Within TASK, a Ga dangling bond (backed by two As and one O) with Si in place of the Ga near the interface of Al2O3 on Ga-terminated GaAs(001) (in GaAs, 0.5 Å from the lower cation-terminated GaAs(001)/Al₂O₃ interface (no. 2)) (remark: one site in one model; the same calculation in HSE06 missed its lab check) is found to have a defect transition level (+1/0) above E_V of GaAs of 0.28 eV.